DFT results

DFT-r2SCAN run on CuCo4Sr2Sb3 (#115), on the lattice of Sr2Rh4CuSb3 finished: magnetic moment = 0.67 Bohr magnetons per atom
SevenNet-l3i5 (machine-learned potential) run on Sc6AsP2Sb3 (C2/m), -1.5% biaxial strain in the (010) plane, other dimensions held finished: strain energy Es = 5.763 meV/atom, average in-plane normal stress (+ tensile, − compressive) = -2.849 GPa
HLE17 run on FeSr2AsO6 (#87), no spin finished: reflectance at 589 nm = 18.42 %, n at 589 nm = 2.241, 589 nm extinction coefficient = 0.696, n at 193 nm = 1.679, 193 nm extinction coefficient = 0.530
HISS+SOC run on Zn2Pb3S5 (#139) finished: effective mass of electrons = 0.20 m_0
DFT-HSE06 run on 2H-tungsten ditelluride, -0.75% uniaxial strain along [11-20] (remark: doubtful) finished: absorption edge at α = 10 μm⁻¹ = 1.740 eV
PET-OMat-S (machine-learned potential) run on Ir2CeP2 (#139) finished: modulus of rigidity (Hill average) = 64.49 GPa, modulus of elasticity (Hill average) = 171.0 GPa, elastic stiffness coefficient c11 = 251.3 GPa, elastic stiffness coefficient c12 = 173.9 GPa, elastic stiffness coefficient c13 = 106.4 GPa, elastic stiffness coefficient c33 = 219.7 GPa
DFT-r2SCAN run on Al2PtRu2IrMn2 (#115) finished: magnetic moment = 0.90 Bohr magnetons per atom
MACE-MPA-0 (machine-learned potential) run on Mg3HfTi2Pd6 (Cmmm) finished: enthalpy of formation = -0.67 eV per atom
DFT-PBEsol run on AuAgCa2As2 (#187) finished: enthalpy of formation = -0.82 eV per atom
PET-MAD-S 1.6 (machine-learned potential) run on TaRb2Br6 (#225), on the lattice of Cs2TaBr6 finished: modulus of rigidity (Hill average) = 5.87 GPa, modulus of elasticity (Hill average) = 14.46 GPa, elastic stiffness coefficient c11 = 14.94 GPa, elastic stiffness coefficient c12 = 5.94 GPa, elastic stiffness coefficient c44 = 7.02 GPa, Hill-averaged Poisson ratio = 0.230
DFT-r2SCAN run on Hg3CdSe2Te2 (#35) finished: D_calc = 7.214 g/cm^3, mean nearest-neighbour distance = 2.722 angstrom, cell length a = 9.029 angstrom, b = 9.031 angstrom, c-axis lattice parameter = 6.365 angstrom, average nearest-neighbor distance at the 4-coordinate Cd site = 2.753 angstrom
DFT (LDA) run on NiAg8 (#139), +1.5% biaxial strain in the (001) plane finished: density of electronic states g(E) within roughly 0.2 eV on either side of the Fermi level = 0.340 states/eV per atom
rVV10 run on C12H14N4O2 (#14) finished: computed minimum direct energy gap = 3.004 eV
GFN1-xTB (tight binding) run on willemite-II silicon nitride finished: effective mass of electrons = 0.76 m_0; vs observed: Si3N4 (amorphous): electron mass 0.5 m_e (film, approximate value)
PET-OMat-S (machine-learned potential) run on Mg4Y3Sr (#123) (remark: without LO-TO splitting) finished: highest-frequency Γ mode without LO–TO splitting = 207 cm^-1
rVV10 run on C10H6S2 (#2), at 1 GPa (remark: doubtful) finished: mh* (harmonic average over directions) = 2.703 m_0